Interstitial Co in α-GeSe (Pnma) was studied in HSE (remark: this charge state isn't settled), where its shortest Co–Ge bond length, q = +2 equals 2.43 angstrom, its shortest Co–Ge bond length, q = +1 equals 2.33 angstrom and its shortest Co–Ge bond length, q = 0 equals 2.33 angstrom.
the Langmuir–Hinshelwood step Cl* + Si3H8* → SiH3SiH2SiH2* + HCl* over silicon-terminated C49-TiSi2(021) (a < c < b cell) was studied in rev-vdW-DF2, where its Si–H distance in the transition state, breaking bond equals 1.89 angstrom, its H-Cl separation at the saddle point for the nascent bond equals 1.51 angstrom, its TS imaginary mode frequency with a frozen slab (absolute value) equals 413 cm-1, its net Bader charge of the adsorbate at the transition state equals -0.31 e and its ZPE correction to the forward barrier equals -0.07 eV.
Within r²SCAN, cubic Mg3Ni2Ga (#227) (geometry optimized at the r²SCAN level) is found to have a ⟨v_F⟩ of 5.54 ×10⁵ m/s.
an N dangling bond (backed by three Ga) with O in place of the N near the interface of SiO2 on the polar faces of GaN (distance from interface 2 1.1 Å, within GaN, (000-1) N-face in contact with SiO2) was studied in r²SCAN (remark: one site in one model; shallow levels aren't counted), where its defect charge q stable over the whole GaN bandgap equals 0.00 e.
Within HSE06 on r²SCAN+rVV10 geometries, Sr substituting for Pb at the 180° domain wall on (100) in tetragonal PbTiO3 (pseudomorphic to SrTiO3, q = 0, defect coordinates (0, 0, 0) referred to the non-polar parent structure, defect coverage of one per 65 Å² of wall, planar wall displacement) (remark: not checked against measurements; may not be converged with the cell's length) is found to have an activation energy for the domain wall to step through the defect (easier direction) of 0.330 eV, an E_a for the wall step through the defect, harder direction of 0.457 eV, an overall DW propagation barrier across the defect site (easier direction) of 0.536 eV, an overall migration barrier of the domain wall past the defect in the harder direction of 0.541 eV and an activation energy for motion of an equal area of pristine domain wall of 0.402 eV.
Within rev-vdW-DF2 with HSE06 band edges, titanium in an interstitial position in orthorhombic HfZrO4 (#65) (chemical potentials referenced to the elemental phases) (remark: a lower state may be missing; an unsure finite-size correction; not checked against measurements) is found to have a formation energy with the Fermi level at midgap of -2.11 eV and a thermodynamically stable charge state at E_F = E_VBM + E_g/2 of 4 e.
Tris(tert-butoxy)(hydroxy)silane adsorbed on clean tungsten (110) surface (supercell area of 1.13 nm²) was studied in r²SCAN+rVV10 (remark: crowded by its periodic images; the adsorbed molecule has a nearly broken bond), where its closest approach of the molecule's Si to any surface W atom equals 2.66 angstrom, its closest approach of the molecule's O to any surface W atom equals 2.16 angstrom, its relative lengthening of the molecule's most elongated Si-O bond upon adsorption equals 22 % and its adsorbate net charge from Bader analysis equals -1.03 e.
Mo at the symmetric (10-13)[1-210] tilt GB in Ru (hcp) (substitutional (Ru replaced), solute loading 1.5 atoms per nm²) was studied in LAK + Landauer transport (remark: the same calculation in r2SCAN missed its lab check on pure metals' clean boundaries; may not be converged), where its segregation-induced change in GB specific resistance equals 0.033 fΩ m², its area-normalized resistance equals 0.351 fΩ m², its average electron reflection coefficient equals 38.4 % and its area-normalized Landauer conductance equals 1.093 ×10¹⁵ S/m².